Calculated properties

compound & system & method & remark & adsorption energy (negative if bound) [eV] & adsorption energy (against half a free O2 molecule) [eV] \\
\hline
atomic O adsorbed on bare CoSi2(111), ending in a Si-Co-Si trilayer & surface concentration 0.91E14 cm-2 & r²SCAN+rVV10 & not checked against measurements; a bond of the surface opens & -5.88 & -3.05 \\